First-principles data

formula; space group; case; theory; remark; result
SrRuSb2; P4/nmm; -; PET-OMAD-S (machine-learned potential); -; frequency of the lowest Γ-point optical mode (negative values denote imaginary frequencies) -70.81 1/cm
BaLaAu2Sn2; P-3m1; (11-20) surface, 7.2 Å film; DFT (PBEsol); -; E_vac − EF 3.66 eV
FrCrN2; Fd-3m; neutral vacant chromium site, cell size N_atoms = 32; OFR2; -; density of electronic states g(E) within roughly 0.4 eV on either side of the Fermi level 0.199 states/eV per atom
Li2TeS3(0 1 0); P21/c; 5.7 Å thin film; DFT-LDA; -; ionization energy 4.85 eV
TiSiO4; -; (010) film, about 9 Å thick (on the ordered crystal's own axes), with S for the outermost O; DFT (PBEsol); -; "mean nearest-neighbour distance 1.826 angstrom; separation of the outermost nuclei along the surface normal 9.768 angstrom; nearest-neighbour separation between a substitutional atom and the host film 2.134 angstrom"
AuCuSi(1 1 0); F-43m; 4.0 Å thin film; vdW-DF3-opt1; -; E_vac − EF 4.80 eV
Sc2HfIr9; P4/mmm; neutral B interstitial, 24-atom cell; optB88-vdW; -; density of electronic states g(E) within roughly 0.4 eV on either side of the Fermi level 0.743 states/eV per atom
YCuSi; P63/mmc; germanium atom occupying a silicon lattice site, substituted fraction x = 1/8; DFT (PBEsol); -; energy of substitution -0.05 eV
Fr2LaAgBr6; Fm-3m; neutral vacant bromine site, cell size N_atoms = 40; r2SCAN+D3(BJ); -; "total magnetic moment per cell 1 Bohr magnetons; maximum local spin moment 0.324 Bohr magnetons"
La3Bi2Te; Immm; -; r2SCAN meta-GGA; -; mean atomic volume 36.1 Å³ per atom
VIr2Te6; C2/m; -; SevenNet-0 (machine-learned potential); -; mean atomic volume 25.3 Å³ per atom
BaNiAuP(1 0 0); P4/nmm; 7.7 Å thin film; MVS; -; E_vac − EF 3.27 eV
magnesium sulfide (MgS); P42/mnm; (1 0 1) facet, 10.5 Å thin film; DFT-LDA; -; electron affinity χ 3.29 eV
MgZn6Ga2; Immm; -; r2SCAN meta-GGA; -; density of electronic states g(E) within roughly 0.4 eV on either side of the Fermi level 0.317 states/eV per atom
MgCdZn2O4(1 0 0); I-4m2; 6.6 Å thin film; HSEsol; -; ionization energy 5.32 eV
Ta2Cu; Fmmm; -; DFT (PBEsol); -; calculated band gap 0.00 eV
Zr2Co3Si4(1 1 0); Cmce; 4.8 Å thin film; r2SCAN meta-GGA; -; density of electronic states g(E) within roughly 0.2 eV on either side of the Fermi level 0.711 states/eV per atom
La2Pd3AuP4; P-4m2; neutral gold-on-palladium antisite (4-fold site), relative to the pure elements, supercell of 40 atoms; SevenNet-0 (machine-learned potential); -; defect formation enthalpy ΔHf 0.72 eV
TiAg2Al9; P4/mmm; gallium atom occupying an aluminum lattice site (site 4 of 4), 11.1% Ga substitution; OFR2; -; density of electronic states g(E) within roughly 0.4 eV on either side of the Fermi level 0.411 states/eV per atom
Ca2Pt6Si3; P31m; neutral silicon-on-platinum antisite (10-fold site), relative to the pure elements, supercell of 33 atoms; MACE-MPA-0 (machine-learned potential); -; defect formation enthalpy ΔHf 0.33 eV
Co3Cu(11-20); R-3m; 3.7 Å thin film; r2SCAN meta-GGA; -; "mean nearest-neighbour distance 2.321 angstrom; film thickness t from the outermost nuclear positions 2.432 angstrom; minimum atomic pair distance r_min 2.208 angstrom"
CaCoF4; I41/a; (101) surface, 9.4 Å film; HISS; -; electron affinity χ 0.95 eV
Ta4Mo3; R3m; -; DFT (PBEsol); -; "density of electronic states g(E) within roughly 0.2 eV on either side of the Fermi level 0.795 states/eV per atom; modulus of rigidity (Hill average) 73.52 GPa; VRH-averaged elastic modulus E 200.0 GPa; elastic stiffness constant C11 326.0 GPa; elastic stiffness constant C12 196.5 GPa; elastic stiffness constant C13 189.1 GPa"
Ga6AlAs7; C2; neutral gallium-on-arsenic antisite (site 1 of 4), relative to the pure elements, supercell of 56 atoms; HSE06 hybrid DFT; doubtful: it includes the strain energy of another functional's geometry; defect formation enthalpy ΔHf 3.18 eV
VB; Pnma; (001) surface, 4.3 Å film; r2SCAN meta-GGA; -; specific surface energy 4.19 J/m2
La2Ir3PdAl4; P-4m2; neutral aluminum interstitial, relative to the pure elements, supercell of 40 atoms; OFR2; doubtful: it includes the strain energy of another functional's geometry; defect formation enthalpy ΔHf 2.08 eV
silicon monotelluride (SiTe); R-3m; sheet, 3L; DFT-LDA; -; density of electronic states g(E) within roughly 0.2 eV on either side of the Fermi level 0.125 states/eV per atom
Rb2HgO2(1 1 0); I4/mmm; 5.8 Å thin film; HSE06 hybrid DFT; -; ionization energy 4.54 eV
Sr3Pd6Bi2Sb; P-3m1; neutral antimony-on-bismuth antisite, cell size N_atoms = 36; GAM; -; density of electronic states g(E) within roughly 0.4 eV on either side of the Fermi level 0.345 states/eV per atom
BaZn2Sb2; -; (100) film, about 13 Å thick, orientation given in the ordered crystal's axes, with mercury in place of the outermost zinc; optB88-vdW; -; E_vac − EF 4.28 eV
Ge8Ru2AsP7; P1; far configuration; HSE06 hybrid DFT; -; "calculated widest band gap in the vicinity of the Fermi level 1.891 eV; calculated HOMO-LUMO gap 1.891 eV"
NiAs-type AlP; P63/mmc; neutral P-on-Al antisite, 72-atom cell; WC; -; density of electronic states g(E) within roughly 0.4 eV on either side of the Fermi level 0.193 states/eV per atom